First-principles data

At the r2SCAN+rVV10 with HSE06 band edges level, Mg₂Ge (110) [Fm3̄m]/YScO₃ (100) [Pnma] shows a valence offset (film less substrate) of 4.16 eV and a conduction offset (film less substrate) of -1.73 eV.

At the r2SCAN+rVV10 with dielectric-dependent hybrid r2SCAN band edges level, I-42d CuAlTe2(110) on P-4m2 AlInAs2(112) [zincblende (110)], fit 2 (remark: not checked against measurements) shows a valence offset (film less substrate) of 0.25 eV and a conduction offset (film less substrate) of 0.89 eV.

According to r2SCAN+rVV10 with HSE06 band edges, GeO₂ (110) [P4₂/mnm]/BaZnO₂ (011̄2) [P3₁21] has a valence offset (film less substrate) of -0.96 eV and a conduction offset (film less substrate) of -1.19 eV.

At the r2SCAN+rVV10 with HSE06 band edges level, WS₂ (0001) [P6₃/mmc]/LaGaO₃ (110) [Pnma] shows a valence offset (film less substrate) of 1.61 eV and a conduction offset (film less substrate) of -2.39 eV.